La2Fe2P2N (110) [#12], 10.4 Å slab
functional: AM05
computed bandgap energy: 0.00 eV

GdS2 [#14]
functional: HSE
computed bandgap energy: 0.59 eV